Computed values

Ca<sub>16</sub>NiO<sub>32</sub>Si<sub>7</sub> (P1); r²SCAN; mass per unit volume 3.39 g/cm3; cohesive energy (E<sub>coh</sub>) 6.05 eV per atom